Simulation summary

missing O atom with N added, near the boundary of amorphous Al2O3 on amorphous In3GaZn2O8, at a depth of 0.4 Å in amorphous Al2O3 from interface 1 by HISS (remark: one site in one model; shallow levels aren't counted) → stable charge with the Fermi level at the VBM of amorphous In3GaZn2O8 2 e, stable charge with the Fermi level at the CBM of amorphous In3GaZn2O8 -1 e
clean (10-10)-oriented AlN surface, F atom (in F4W; bonded to W, and to Al of the surface; one of 2 alike) of reacted WF6 (split into F4W (on Al and N) and 2 × F (on Al)), adsorbed at an areal density of 1.08/nm² by r2SCAN ΔSCF on r2SCAN+rVV10 geometries (remark: its lab check passed, but had no case like this; other products may be lower) → core-level F 1s binding energy (from the vacuum level of the adsorbate-free surface, calibrated to one measured line) 690.64 eV
amorphous In-Ga-Zn oxide (In:Ga:Zn = 2:1:1), H atom (neighbours Zn at 1.62 Å (which has 3 O), Ga at 1.83 Å (4 O); nearest O at 2.45 and 2.65 Å) at interstitial H (charge -1; as H on metal; nearest metals Zn at 1.6 Å, Ga at 1.8 Å, In at 3.0 Å, In at 3.2 Å and Zn at 3.3 Å) by DFT (r2SCAN) (remark: such values missed their lab check, which had only other elements; a learned potential made the glass; usually not the lowest form at this charge) → quadrupole coupling C_Q of ²H 0.078 MHz, field-gradient asymmetry η 0.03
Re (P63/mmc, hexagonal), Ca on Re's site at the I2 stacking fault on (0001) by RPBE on r2SCAN geometries (remark: not checked against measurements) → segregation energy (on the site nearest the fault plane, negative if bound) -0.787 eV
4H-CSi, N-N pair (N_i–N_i), 4H polytype, charge 0, C1 symmetry, local vibrational mode: the 3rd highest of 5 found about its light atoms by HSE06 at r2SCAN's lattice → harmonic wavenumber 1109 cm-1
single Li atom on unsupported 1H-phase WSe2 monolayer with a pore left by removing one W and its full shell of six Se, at its adsorption site by r2SCAN+rVV10 → Bader charge of Li 0.90 e, Hirshfeld moment of Li 0.00 μB, net spin moment 1 μB, shortest Li-W distance 3.31 Å
gaseous ZrCl2Br, name: bromodichlorozirconium by PBE0-D3(BJ)//ωB97X-D3(BJ) → vertical ionization energy 7.98 eV
an O vacancy near the interface of amorphous HfO2 on amorphous InGaZnO4, 6.3 Å into the amorphous InGaZnO4 from interface 1, at a site bonded to 2 Ga + 1 In by DFT (r2SCAN) (remark: one site in one model; a nearby site is lower; a lower state of another sort isn't counted; includes a wider rearrangement of the stack; not converged with the cell's size; a lower structure may be missing; the same calculation in HSE06 missed its lab check) → effective correlation energy U (charge +1) -1.36 eV
solid V(thd)2O, molecular crystal, space group P21, 2 formula units per primitive cell, an ordered model of a disordered crystal by rev-vdW-DF2 → mean V-O bond length 1.901 Å, shortest intermolecular O-H contact 2.38 Å, shortest intermolecular C-H contact 2.76 Å, shortest intermolecular H-H contact 2.22 Å, shortest intermolecular V-C contact 4.07 Å
amorphous InGaZnO4, O atom (of a hydroxyl; neighbours Zn at 1.94 Å (which has 4 O), In at 2.15 Å (5 O), In at 2.30 Å (5 O); H at 1.016 Å; 1.02 Å from the defect) at interstitial H (charge +1; as a hydroxyl; nearest metals In at 2.5 Å, Ga at 2.5 Å, Zn at 2.5 Å, In at 2.5 Å and In at 3.0 Å) by LAK ΔSCF on r2SCAN geometries (remark: a learned potential made the glass; without the cell's charged background, about 0.2 eV higher per unit of positive charge) → core-level O 1s binding-energy shift (relative to its element's mean in the defect-free film) 1.53 eV
the first transition state in the aqueous cleavage of the Si-O bond of Si(OH)2F-OSi(OH)3 (a cluster model of SiO2) by HF with HCl, 3 further explicit waters, etchant at 1 mol/L, its parts already together, associative path; at this point: Si-F forms and H transfer by ωB97M-V/SMD//B3LYP-D4 → Si-O Wiberg bond order (bond to the leaving group) 0.69, intrinsic atomic orbital charge on the central Si 1.99 e, intrinsic atomic orbital charge on the leaving O -1.02 e, Si-F Wiberg bond order (forming bond) 0.20
SiO2 (amorphous, 4.1 surface OH per nm²), C atom (in C5H9N2, which has no bond to the surface; bonded to 3 H and N; one of 2 alike) of reacted 1,3-dimethylimidazol-2-ylidene (turned into C5H9N2 (with H from the slab, with no bond to the surface)), adsorbed at an areal density of 0.69/nm² by PBEsol ΔSCF on r2SCAN+rVV10 geometries (remark: its lab check passed, but had no case like this; one small patch, and a learned potential made the glass; the surface is metastable, as it has a lower form; other products may be lower) → core-level C 1s binding energy (from the vacuum level of the adsorbate-free surface, calibrated to one measured line) 292.11 eV